Simulation summary

interstitial H in a-InGaZnO4 at a reduced density of 5.24 g/cm³ | DD-PBE0 (remark: a learned potential made the glass; not checked against measurements; some of its traps are shallow in r2SCAN, and may ionise in a larger cell) | SD over samples of the (+1/-1) charge-transition level between the most stable sites of each charge: 0.19 eV
a-SiO2 slab with 4.1 surface OH per nm², MoCl5 adsorbed on a full inhibitor layer of trimethoxy(phenyl)silane (bound by SiPh(OMe)3 + H* → SiC8H11O2* + CH4O; 2.1 per nm²), simulation cell cross-section 1.45 nm² | optB88-vdW//r2SCAN+rVV10 (remark: not checked against measurements; one patch of a glass that a learned potential made; the slab has a lower form) | energy of molecular adsorption, with negative values meaning bound: -0.86 eV